We ran r²SCAN+U on Mn2Fe(PO4)3 (C2/c) and found that its VBM offset between the two spin channels is 0.98 eV and its E_CBM(opposite spin) − E_CBM is 2.45 eV.